Simulation summary

L12 HfIr3(111) surface, 4.5 Å thick
functional: DFT (PBE)
near-Fermi-level density of states (DOS, window half-width ≈ 0.2 eV): 0.780 states/eV per atom

NiCu in C2/m, (001) surface, 8.4 Å film
functional: AM05
near-Fermi-level density of states (DOS, window half-width ≈ 0.2 eV): 1.242 states/eV per atom

CoCuAl2 in P4/mmm, #123
functional: PW91
near-Fermi-level density of states (DOS, window half-width ≈ 0.2 eV): 0.415 states/eV per atom
Fermi-surface average of vF: 5.022 10⁵ m/s
spin polarization around the Fermi energy: 3.80 %
highest spin moment of any atom: 0.374 Bohr magnetons

ZrMoTe8(100) surface in P422, #89, 6.6 Å thick
functional: DFT (PBE)
near-Fermi-level density of states (DOS, window half-width ≈ 0.2 eV): 0.632 states/eV per atom